DFT results

compound & case & method & remark & atomic s spin population ρ$_s$ in the PAW sphere [electrons] & n$_p$↑ − n$_p$↓ within the atomic PAW sphere [electrons] & l = 2 spin population in the atom's PAW augmentation sphere [electrons] \\
\hline
amorphous InGaZnO4 of low density (5.53 g/cm³) & In atom (neighbours O at 2.05, 2.06, 2.08 and 2.09 Å; nearest metal In at 3.21 Å; 2.26 Å from the defect) at an O vacancy (charge +1; the missing O was bonded to 1 In, 1 Ga and 1 Zn; nearest metals Ga at 1.7 Å, Zn at 1.9 Å, In at 2.3 Å, Ga at 2.8 Å and Ga at 3.3 Å) & LAK on r²SCAN geometries & a learned potential made the glass; this form is never the stable one in HSE06 & 0.004 & 0.002 & 0.004 \\